DFT results

With r²SCAN+rVV10, we obtain for a C atom (bonded to 3 H and Si; C-Si 1.85 Å) of intact adsorbed SiMe3(NMe2) on dried amorphous SiO$_{2}$ substrate with exposed, strained silicon sites and 1.4 × 10¹⁴ free OH groups per cm² (adsorbate coverage of 0.69 per nm²) (remark: one small patch, and a learned potential made the glass; the surface is metastable, as it has a lower form) a d_C-H of 1.09 Å and a vertical offset Δz from the highest non-H atom of the pre-adsorption surface of 0.5 Å.